Calculated properties

breaking of the Si-O bond in a cluster model of SiO2, Si(OH)3-OSi(OH)F2, on reaction with F⁻ in the aqueous phase, with 3 extra explicit water molecules and 1 M etchant, via an associative route; r²SCAN-D4/SMD//B3LYP-D4 (remark: this method missed its lab check); maximum Gibbs energy rise from the reactants or any minimum to a later transition state at 25 °C: 41.6 kJ mol⁻¹; log10 of the pseudo-first-order Eyring rate constant per bond in s⁻¹ at 25 °C and 1 mol/L etchant: 5.5
the aqueous cleavage of the Ga-P bond of Ga(OH)2(H2O)-PH2 (a cluster model of GaP) by acetic acid, 3 further explicit waters, etchant at 1 mol/L, an alternative to the lowest path found, a path on which the metal first binds the new group; ωB97M-V/C-PCM//B3LYP-D4 (remark: this method missed its lab check; the metal has fewer neighbors than in many solids, so may react far more easily than its film; the metal may hold too few waters; ωB97M-V's barriers on metals are below measured ones); maximum Gibbs energy rise from the reactants or any minimum to a later transition state at 25 °C: 88.0 kJ mol⁻¹
reaction of H3PO4 with Si(OH)3–OSi(OH)3 (model compound for SiO2) that cleaves the Si–O linkage in aqueous solution, with 3 extra explicit water molecules and 1 M etchant, via an associative route; LC-ωPBE-D3(BJ)/SMD//B3LYP-D4 (remark: this method missed its lab check); maximum Gibbs energy rise from the reactants or any minimum to a later transition state at 25 °C: 73.6 kJ mol⁻¹; log10 of the pseudo-first-order Eyring rate constant per bond in s⁻¹ at 25 °C and 1 mol/L etchant: -0.1
the aqueous cleavage of the Ge-Si bond of Ge(SiH3)(OH)2-SiH3 (a cluster model of SiGe) by HF2⁻, 4 further explicit waters, etchant at 1 mol/L, direct path with no adduct; LC-ωPBE-D3(BJ)/SMD//B3LYP-D4 (remark: this method missed its lab check; ωB97M-V's barriers for Ge and SiGe are far above those from measured etch rates); maximum Gibbs energy rise from the reactants or any minimum to a later transition state at 25 °C: 148.5 kJ mol⁻¹; log10 of the pseudo-first-order Eyring rate constant per bond in s⁻¹ at 25 °C and 1 mol/L etchant: -13.2
the aqueous cleavage of the Si-O bond of Si(OSiH3)(OH)2-OSiH3 (a cluster model of SiO2) by HF2⁻ with NH4⁺, 3 further explicit waters, etchant at 1 mol/L, its parts already together, associative path; ωB97M-V/SMD//B3LYP-D4 (remark: this method missed its lab check); maximum Gibbs energy rise from the reactants or any minimum to a later transition state at 25 °C: 54.7 kJ mol⁻¹; log10 of the per-bond transition state theory rate in s⁻¹ at 25 °C with 1 M preformed etchant complex: 3.2
aqueous cleavage of the Si-B bond of Si(OH)3-BH3⁻ (a cluster model of boron-doped silicon) by OH⁻, 3 further explicit waters, etchant at 1 mol/L, an alternative to the lowest path found, dissociative path; DLPNO-CCSD(T)/CBS//B3LYP-D4 plus ωB97M-V/SMD solvation (remark: this method missed its lab check; continuum solvation is poor at so high a charge); maximum Gibbs energy rise from the reactants or any minimum to a later transition state at 25 °C: 164.9 kJ mol⁻¹
Si nitride Si-N bond cleavage by HF + H3O⁺ (Si(NHSiH3)2F-NHSiH3 cluster, water as solvent), extra explicit H2O: 3, etchant: 1 mol/L, preassociated, mechanism: associative, path: alternative to lowest found; ωB97M-V/C-PCM//B3LYP-D4 (remark: this method missed its lab check; ωB97M-V's Si-N barriers are far below those from measured etch rates); maximum Gibbs energy rise from the reactants or any minimum to a later transition state at 25 °C: 42.0 kJ mol⁻¹
aqueous-phase attack of the OH⁻ ion that cleaves the Si–N bond of Si(NH2)2F-NHSiH3 (a cluster representing silicon nitride), 4 extra explicit H2O, [etchant] = 1 M, associative alternative to the lowest pathway found; ωB97M-V/SMD//B3LYP-D4 (remark: this method missed its lab check; ωB97M-V's Si-N barriers are far below those from measured etch rates); maximum Gibbs energy rise from the reactants or any minimum to a later transition state at 25 °C: 52.9 kJ mol⁻¹
Si–O scission in SiO2 by F⁻(aq) with NH4⁺(aq) (cluster model: Si(OSiH3)F2-OSiH3), extra explicit H2O: 3, etchant: 1 mol/L, preassociated, mechanism: associative, path: alternative to lowest found; ωB97M-V/C-PCM//B3LYP-D4 (remark: this method missed its lab check); maximum Gibbs energy rise from the reactants or any minimum to a later transition state at 25 °C: 59.8 kJ mol⁻¹
Si–C scission (cluster: SiF3-CH3, model for: low-k OSG, etchant: HF, solvent: water), 1 further explicit water, etchant at 1 mol/L, associative path; LC-ωPBE-D3(BJ)/SMD//B3LYP-D4 (remark: this method missed its lab check); maximum Gibbs energy rise from the reactants or any minimum to a later transition state at 25 °C: 145.8 kJ mol⁻¹; log10 of the pseudo-first-order Eyring rate constant per bond in s⁻¹ at 25 °C and 1 mol/L etchant: -12.8
Si–N bond rupture upon HF attack on the silicon nitride model compound Si(NH2)2(OH)-NHSiH3 in aqueous media, with 3 extra explicit water molecules and 1 M etchant, via an associative route; LC-ωPBE-D3(BJ)/SMD//B3LYP-D4 (remark: this method missed its lab check; probably overstates the barrier, as another protonated group would leave first; ωB97M-V's Si-N barriers are far below those from measured etch rates); maximum Gibbs energy rise from the reactants or any minimum to a later transition state at 25 °C: 52.9 kJ mol⁻¹; log10 of the pseudo-first-order Eyring rate constant per bond in s⁻¹ at 25 °C and 1 mol/L etchant: 3.5
the aqueous cleavage of the Si-O bond of SiF3-OSi(OSiH3)3 (a cluster model of SiO2) by water, 3 further explicit waters, in pure water, associative path; LC-ωPBE-D3(BJ)/SMD//B3LYP-D4 (remark: this method missed its lab check); maximum Gibbs energy rise from the reactants or any minimum to a later transition state at 25 °C: 38.9 kJ mol⁻¹; base-10 logarithm of the per-bond Eyring rate (s⁻¹) in neat water at 25 °C: 6.0
hydrolytic cleavage in water of the silicon–fluorine bond on a halogen-etched silicon surface modeled as a SiH2(SiH3)–F cluster, associative mechanism, in pure water, 3 extra water molecules treated explicitly; DLPNO-CCSD(T)/CBS//B3LYP-D4 plus ωB97M-V/SMD solvation (remark: this method missed its lab check); maximum Gibbs energy rise from the reactants or any minimum to a later transition state at 25 °C: 83.5 kJ mol⁻¹; base-10 logarithm of the per-bond Eyring rate (s⁻¹) in neat water at 25 °C: -1.8
aqueous Si(OH)3-CH2SiH3 + H3O⁺ acid hydrolysis reaction (Si–C cleavage, cluster model of SiC or SiCO), dissociative route in 1 M etchant with 2 extra explicit solvent waters; PBE0-D3(BJ)/SMD//B3LYP-D4 (remark: this method missed its lab check; probably too high, as the hydronium must stay beside the bond); maximum Gibbs energy rise from the reactants or any minimum to a later transition state at 25 °C: 141.2 kJ mol⁻¹; log10 of the pseudo-first-order Eyring rate constant per bond in s⁻¹ at 25 °C and 1 mol/L etchant: -12.0
the aqueous oxidation of the Si-H bond of Si(OSiH3)(SiH3)(OH)-H (a cluster model of silicon with oxygen) by H2O2, 3 further explicit waters, etchant at 1 mol/L, an alternative to the lowest path found, multistep oxidation; ωB97M-V/SMD//B3LYP-D4 (remark: this method missed its lab check; probably too high, as this functional overestimates saddles with a long O-O bond); maximum Gibbs energy rise from the reactants or any minimum to a later transition state at 25 °C: 129.0 kJ mol⁻¹
the aqueous cleavage of the Si-O bond of Si(OSiH3)2(NH2)-OSiH3 (a cluster model of silicon oxynitride) by HF, 3 further explicit waters, etchant at 1 mol/L, an alternative to the lowest path found, associative path; r²SCAN-D4/SMD//B3LYP-D4 (remark: this method missed its lab check; the vibrations don't confirm a saddle); maximum Gibbs energy rise from the reactants or any minimum to a later transition state at 25 °C: 33.2 kJ mol⁻¹
the aqueous cleavage of the Ti-O bond of TiF3-OTi(OH)3 (a cluster model of TiO2) by water, 3 further explicit waters, in pure water, hydrolysis; ωB97M-V/C-PCM//B3LYP-D4 (remark: this method missed its lab check; the metal has fewer neighbors than in many solids, so may react far more easily than its film; the metal may hold too few waters; ωB97M-V's barriers on metals are below measured ones; forms with a further bridge, which can be much lower, were left out); maximum Gibbs energy rise from the reactants or any minimum to a later transition state at 25 °C: 63.9 kJ mol⁻¹; base-10 logarithm of the per-bond Eyring rate (s⁻¹) in neat water at 25 °C: 1.6
the aqueous oxidation of the Si-Ge bond of Si(GeH3)3-GeH3 (a cluster model of SiGe) by HO2⁻, 3 further explicit waters, etchant at 1 mol/L, multistep oxidation; r²SCAN-D4/SMD//B3LYP-D4 (remark: this method missed its lab check; ωB97M-V's barriers for Ge and SiGe are far above those from measured etch rates); maximum Gibbs energy rise from the reactants or any minimum to a later transition state at 25 °C: 41.7 kJ mol⁻¹; log10 of the pseudo-first-order Eyring rate constant per bond in s⁻¹ at 25 °C and 1 mol/L etchant: 5.5
SiF3-H oxidation at the Si-H bond (oxidant: AcOOH, solvent: water), 1 M etchant, +3 explicit H2O, multi-step oxidation; LC-ωPBE-D3(BJ)/SMD//B3LYP-D4 (remark: this method missed its lab check; B3LYP-D4 and ωB97M-V disagree, so the saddle may be misplaced); maximum Gibbs energy rise from the reactants or any minimum to a later transition state at 25 °C: 91.8 kJ mol⁻¹; log10 of the pseudo-first-order Eyring rate constant per bond in s⁻¹ at 25 °C and 1 mol/L etchant: -3.3
Si(GeH3)(OH)2–GeH3 + H2O (aqueous Si–Ge cleavage assisted by H3PO4, SiGe cluster model), with 3 extra explicit water molecules and 1 M etchant, via an associative route; r²SCAN-D4/SMD//B3LYP-D4 (remark: this method missed its lab check; ωB97M-V's barriers for Ge and SiGe are far above those from measured etch rates); maximum Gibbs energy rise from the reactants or any minimum to a later transition state at 25 °C: 74.9 kJ mol⁻¹; log10 of the pseudo-first-order Eyring rate constant per bond in s⁻¹ at 25 °C and 1 mol/L etchant: -0.3
Ti-O bond breaking by acid hydrolysis (H3O⁺, aqueous) in the Ti(OH)2F-OTi(OH)3 cluster model of TiO2, extra explicit H2O: 3, etchant: 1 mol/L, reaction type: hydrolysis; r²SCAN-D4/SMD//B3LYP-D4 (remark: this method missed its lab check; the metal has fewer neighbors than in many solids, so may react far more easily than its film; the metal may hold too few waters; ωB97M-V's barriers on metals are below measured ones; forms with a further bridge, which can be much lower, were left out); maximum Gibbs energy rise from the reactants or any minimum to a later transition state at 25 °C: 33.8 kJ mol⁻¹; log10 of the pseudo-first-order Eyring rate constant per bond in s⁻¹ at 25 °C and 1 mol/L etchant: 6.9
Ge-Si scission by HF with HCl (aqueous, SiGe modeled as the cluster Ge(SiH3)(OH)2-SiH3), alternative to the most favorable pathway found, direct with no intermediate adduct, 3 additional explicit H₂O, 1 M preformed etchant complex; ωB97M-V/C-PCM//B3LYP-D4 (remark: this method missed its lab check; ωB97M-V's barriers for Ge and SiGe are far above those from measured etch rates); maximum Gibbs energy rise from the reactants or any minimum to a later transition state at 25 °C: 163.1 kJ mol⁻¹
the aqueous oxidation of the Si-Si bond of SiH(OH)2-SiH3 (a cluster model of silicon) by H2O2, 3 further explicit waters, etchant at 1 mol/L, multistep oxidation; ωB97M-V/SMD//B3LYP-D4 (remark: this method missed its lab check); maximum Gibbs energy rise from the reactants or any minimum to a later transition state at 25 °C: 98.7 kJ mol⁻¹; log10 of the pseudo-first-order Eyring rate constant per bond in s⁻¹ at 25 °C and 1 mol/L etchant: -4.5; dilute-limit log k at 25 °C (k = second-order Eyring rate constant per bond in M⁻¹ s⁻¹): -4.5
Ge-O bond breaking by HF(aq) in a cluster model of germanium (GeH(GeH3)2-OH), 3 added explicit waters, c(etchant) = 1 mol/L, direct no-adduct path instead of the lowest path located; PBE0-D3(BJ)/SMD//B3LYP-D4 (remark: this method missed its lab check); maximum Gibbs energy rise from the reactants or any minimum to a later transition state at 25 °C: 67.8 kJ mol⁻¹